First-principles data

Q: What does r²SCAN+U give for Li$_2$FeAlO$_4$ [P2/m]?
A: The shear modulus is 94 GPa and the Young's modulus is 230 GPa.